monoclinic InGaZnO$_{4}$ (P2/m, #10), tin-for-gallium substitution adjacent to a zinc-on-gallium antisite (Sn$_{\mathrm{Ga}}$–Zn$_{\mathrm{Ga}}$), with its cations ordered, in its lowest form at each charge by DD-r²SCAN (remark: not checked against measurements) → lowest eigenvalue of the elastic dipole tensor in charge state 0 (positive for lattice expansion) 10.3 eV, intermediate eigenvalue of the elastic dipole tensor in charge state 0 (positive for lattice expansion) 12.2 eV, elastic dipole tensor, max. principal value (q = 0, > 0 for expansion) 12.3 eV
CHCHCHCHC* → CCHCHCHC* + H* on Ru(0001) by RPBE//rev-vdW-DF2 (remark: not checked against measurements) → energy of reaction with all species adsorbed separately -0.42 eV
amorphous In-Ga-Zn-O (In:Ga:Zn = 3:1:2), Zn atom (bonded to 4 O at 1.93 to 2.11 Å), defect-free, quenched sample 7 by DFT (r2SCAN) (remark: such values missed their lab check; a learned potential made the glass) → C_Q (e²qQ/h) of ⁶⁷Zn -20.3 MHz, asymmetry parameter η of the electric field gradient tensor 0.86
Si(100)-(2×1):H with one H on each dimer atom, etch step (*Si)2(*SiH)SiH + CF2(g) → (*Si)(*SiH)SiH-CF2-*Si (CF2 inserting into the Si-Si back bond), 1.18 nm² cell by ωB97M-V//r²SCAN+rVV10 with a CCSD(T) cluster correction (remark: r2SCAN+rVV10 missed its lab check on barriers) → ΔE‡ relative to the adsorbed state 0.69 eV, ΔE$_{TS}$ (relative to the separated reactants) 0.49 eV, E$_{a}$,rev 2.05 eV, overall activation energy, taken as the largest climb from any state to a later one 0.69 eV
one silicon atom adsorbed on the bare (0001) face of β-phase Si$_{3}$N$_{4}$ by r²SCAN+rVV10 (remark: the adatom is metastable, as it's lower once it enters or rearranges the surface; the program warned about an electronic state; the surface is metastable, as it has a lower form) → d$_{min}$(adatom–N) at the lowest-energy adsorption site 1.72 Å, height above the topmost atom of the clean surface at the most stable adsorption site 0.88 Å, Bader charge at the lowest-energy site 0.94 e, abs(m$_{s}$) of the adatom from Hirshfeld partitioning, lowest-energy adsorption site 0.00 Bohr magnetons
amorphous In-Ga-Zn-O (In:Ga:Zn = 1:1:2), Ga atom (bonded to 4 O; 3.20 Å from the defect) at interstitial H (charge -1; as H on metal; nearest metals Zn at 1.7 Å, Zn at 1.7 Å, Ga at 2.5 Å, Zn at 3.0 Å and Ga at 3.2 Å) by LAK on r²SCAN geometries (remark: such values missed their lab check; a learned potential made the glass; usually not the lowest form at this charge) → ⁷¹Ga quadrupole coupling C_Q (eQV_zz/h) -11.8 MHz
(10-14) surface of NiCl$_{2}$, reaction Ni* + en(g) → Ni(en)* (en = ethylenediamine) at a top Ni atom (originally bonded to 5 Cl), 1.44 nm² cell by HSE06-D3(BJ)//r²SCAN+rVV10 (remark: not checked against measurements) → reaction energy of ligand uptake -2.07 eV
Zn-Si co-doped wurtzite AlN with 8.33% Zn and 8.33% Si on the cation sites, (0001) film at +2% biaxial strain, one quasi-random Al40Zn4Si4N48 cell, lowest unconstrained path found for polarization reversal in 48 formula units by DFT (r2SCAN) (remark: not checked against measurements) → polarization reversal barrier 78.8 meV per formula unit
lithium–lead neutral-atom pair in isolation, lowest electronic state found, spin-unrestricted by scalar-relativistic ωB97M-V (remark: unlike r2SCAN's) → net number of unpaired spins at a separation of 1.5 Å 1
polar Pca2₁ ZrO$_{2}$ with cation-site fractions of 3.12% Sc and 3.12% Ta, stress-free, one quasi-random Zr30ScTaO64 cell by r²SCAN+rVV10 (remark: not checked against measurements) → unit-cell parameter a 5.264 Å, b lattice parameter 5.053 Å, c 5.076 Å
F-covered amorphous SiO$_{2}$ (4.1 F atoms/nm²), ligand transfer F* + Si(CH3)4 → CH3* + SiF(CH3)3, which hands CH3 to a top Si atom (originally bonded to 3 O and 1 F), 1.45 nm² cell by ωB97M-V//r²SCAN+rVV10 (remark: r2SCAN+rVV10 missed its lab check on barriers; one patch of a glass that a learned potential made) → ΔE‡ relative to the adsorbed state 2.61 eV, ΔE$_{TS}$ (relative to the separated reactants) 2.09 eV, E$_{a}$,rev (from the adsorbed products) 2.73 eV, largest cumulative energy rise from any state to a later one on the reaction and desorption pathway 2.61 eV
dissociative electron ionisation of an isolated IrH$_{2}$Cl$_{2}$ molecule giving neutral IrH$_{2}$Cl, Cl⁺ and 2 outgoing electrons by PBE0-D3(BJ)//ωB97X-D3(BJ) (remark: not checked against measurements) → reaction threshold energy from thermochemistry at 0 K 16.50 eV
wurtzite Al$_{0.86}$Sc$_{0.14}$N(0001) thin-film capacitor with its top and bottom Mo(111) electrodes shorted together, 8 cation planes thick, ordered alloy with zigzag chains of the rarer cation, bcc Mo strained to fit the film, abrupt single-domain model, planes counted from the interface that the polarization points away from by r²SCAN+rVV10 (remark: not checked against measurements; the electrode is strained by up to 5.8%) → cation ⟨q$_{Bader}$⟩ in cation layer 7 2.32 e, cation ⟨q$_{Bader}$⟩ in cation layer 8 2.04 e
bare tungsten(110), reaction HfCl4 → HfCl3* + Cl* at a full inhibitor layer of bis(dimethylamino)dimethylsilane (bound by SiMe2(NMe2)2 → SiC4H12N* + C2H6N*; 1.3 per nm²), 1.48 nm² cell by r²SCAN+rVV10 (remark: not checked against measurements; the inhibitors move aside, over an unknown barrier) → ΔE$_{rxn}$ (separated reactants → adsorbed products) -1.31 eV
elementary step Al(N(CH$_{3}$)$_{2}$)3Cl* → Al(N(CH$_{3}$)$_{2}$)2Cl* + N(CH$_{3}$)$_{2}$* over the Al–Sc-terminated (111) surface of Al$_{3}$Sc by rev-vdW-DF2 (remark: this method missed its lab check) → energy barrier for the surface reaction from the adsorbed initial state 0.63 eV
aqueous Si(NH$_{2}$)$_{3}$-NHCH$_{3}$ + HF$_{2}$⁻ reaction (Si–N cleavage, SiCN cluster model), 3 further explicit waters, etchant at 1 mol/L, associative path by ωB97M-V/SMD//B3LYP-D4 (remark: this method missed its lab check) → G$_{rel}$ of the reactant complex (RC) at 25 °C, with the infinitely separated reactants set to zero 8.4 kJ mol⁻¹, Gibbs free energy of the first transition state (Si-F bond formation) relative to the separated reactants at 25 °C 29.3 kJ mol⁻¹, G$_{rel}$ of the intermediate (adduct, 25 °C, separated reactants as reference) -28.9 kJ mol⁻¹, G(TS2) − G(separated reactants) for the Si–N bond-breaking step at 25 °C -9.2 kJ mol⁻¹, Gibbs free energy of the product complex relative to the separated reactants at 25 °C -51.1 kJ mol⁻¹
gaseous Ru(CO)2(PH3), name: dicarbonyl(phosphine)ruthenium by ωB97M-V without VV10//ωB97X-D3(BJ) (remark: not checked against measurements) → electronic contribution to the mean static polarizability 15.4 Å3
InAs, chromium-for-indium substitution (Cr$_{\mathrm{In}}$) by DD-RSH-CAM (remark: this method missed its lab check) → max. stable charge state q 0.00 e, lowest stable defect charge state -1 e
cubic BAs (F-43m, #216), Cd replacing B at the coherent twin interface with (111) twin plane, a rotation twin, charge -1 by PBEsol on rescaled r²SCAN geometries (VASP) (remark: not checked against measurements; uncertain by about 0.005 eV from the potential step across the fault) → dopant segregation energy at the site closest to the fault plane, taken from the side of the polar fault with the lower dopant energy, negative values meaning segregation is favored -0.151 eV
monoclinic La$_{5}$B$_{2}$N$_{6}$ (C2/m, #12), r2SCAN structure, axes b < c < a by DFT (PBEsol) → ratio λ/⟨σ⟩ of mean free path to direction-averaged conductivity (constant λ) 59.0 ×10⁻¹⁶ Ω m²
GaN, interstitial magnesium atom (Mg$_{\mathrm{i}}$), charge +2, no free-carrier scattering, 1e20 defects/cm³, averaged over directions by r²SCAN + T-matrix and Boltzmann transport (remark: this method missed its lab check on dopants that give free carriers; the defect's scattering is probably a little low) → relative decrease in lattice thermal conductivity κ$_{L}$ at room temperature 49 %, 300 K thermal resistivity rise due to defects 4.0 m K/kW
cyclo[CH$_{2}$CH$_{2}$CH$_{2}$CH$_{2}$CH$_{2}$CH] on Si-terminated tetragonal WSi$_{2}$(112) by optB88-vdW//rev-vdW-DF2 (remark: the same calculation in rev-vdW-DF2 missed its lab check) → formation energy referenced to gas-phase CH$_{4}$ and H$_{2}$ 3.00 eV
an SnS-type monolayer of SnTe, at +4% biaxial strain, in a form with the polar displacement turned along the zigzag axis, on the polar form's lattice by r²SCAN+rVV10 (remark: not checked against measurements) → energy difference ΔE relative to the polar phase 33.78 meV per 4-atom cell
reaction of adsorbed Nb(CH$_{3}$O)$_{5}$ with adsorbed H to form adsorbed Nb(CH$_{3}$O)$_{4}$ and adsorbed CH$_{3}$OH on the Si-terminated (10-12) facet of NbSi$_{2}$ by optB88-vdW//rev-vdW-DF2 (remark: this method puts whole depositions too far uphill) → energy of reaction with all species adsorbed separately 0.82 eV
epsilon-Ti$_{2}$N by r²SCAN + Boltzmann transport with electron-phonon scattering (remark: this method missed its lab check) → phonon-limited electrical resistivity along a at 295 K 37.2 micro-ohm cm, electrical resistivity due to phonon scattering at 295 K, current along c 13.0 micro-ohm cm, resistivity due to phonon scattering at T = 295 K (1/σ$_{avg}$, with σ averaged over directions) 23.0 micro-ohm cm, EMFP at 295 K (ρλ product / phonon-limited resistivity) 5.56 nm
free-standing β-Ga$_{2}$O$_{3}$ (010) slab (C2/m phase) with 7 cation layers, indexed on a 12.2 × 3.0 × 5.8 Å cell, bare by PBEsol on r²SCAN+rVV10 geometries (remark: not checked against measurements; it may have no barrier to the lower form; only metastable) → E$_{surf}$ (mean of both faces) 1.54 J/m², energy relative to the bulk β (C2/m) phase 473.6 meV per cation, absolute value of the vacuum-level discontinuity across the film 0.19 eV
amorphous In-Ga-Zn-O (In:Ga:Zn = 1:3:2), O atom (bonded to 1 In, 1 Ga and 1 Zn; 3.05 Å from the defect) at interstitial H (charge +1; as a hydroxyl; nearest metals Zn at 2.5 Å, In at 2.5 Å, Ga at 2.5 Å, Zn at 2.6 Å and In at 2.7 Å) by DFT (r2SCAN) (remark: such values missed their lab check; a learned potential made the glass) → C_Q(¹⁷O) 5.58 MHz, asymmetry parameter η of the electric field gradient tensor 0.11
the gas-phase ligand exchange MoO2Br2 + SiH2Cl2 → MoH(O)2Br + SiHBrCl2 by CCSD(T)//ωB97X-D3(BJ) (remark: not checked against measurements; its basis overbinds saddles with such heavy atoms, so the barrier is probably too low) → singlet TS enthalpy relative to isolated reactants (T = 298 K) 103.2 kJ mol⁻¹
thermal ALD of Mo on Mo(110) using MoF₆ and (CH₃)₂NNH₂, doses: 10 Pa for 2 s then 100 Pa for 10 s, with 5 s purges by a mean-field microkinetic model on RPBE//rev-vdW-DF2 (worse than guessing on published processes) (remark: this model missed its lab check; no growth of Mo, with solid MoF3 favoured; that may be false, as this functional puts deposition too far uphill) → net Mo growth per cycle at 100 °C 0.00 atoms/nm², net Mo growth per cycle at 200 °C 0.00 atoms/nm², net Mo growth per cycle at 300 °C 0.00 atoms/nm², net Mo growth per cycle at 400 °C 0.00 atoms/nm²
the a fault with a vector of about [0.44 -0.38 0.5], which began as the Al-rich antiphase boundary on (2 1 0) with displacement vector 1/2[1 -1 1] in CsCl-type RhAl by DFT (r2SCAN) (remark: it slid to another displacement vector as it relaxed) → excess volume per area (against the perfect crystal with as many atoms) 0.10 Å, closest Al-Al approach 2.65 Å, smallest distance between an aluminum atom and any rhodium atom 2.43 Å, closest Rh-Rh approach 2.93 Å
cubic Co (Fm-3m, #225), free-standing (111) slab, 0.8 nm thick,, 4 atomic layers by RPBE on rescaled PBEsol geometries (remark: this method missed its lab check on elements' work functions) → work function 4.78 eV
Si$_{4}$O$_{5}$N$_{2}$ in non-crystalline form, reaction Si-O + NH3 → Si-NH2 + H-O of one molecule with one Si-O bond, at one 1.61 Å bond picked as typical, with the attacked Si bonded to 3 O and 1 N, and the leaving O to 2 Si at an angle of 149° to the bond by PBE0-D3(BJ) on r²SCAN+rVV10 geometries (remark: barely checked against measurements; a learned potential made the glass; probably about 0.2 eV too low, to judge by coupled cluster on molecules) → barrier height ΔE‡ relative to the infinitely separated molecule and glass 2.64 eV, reaction barrier measured from the molecule's most stable state beside the bond 2.39 eV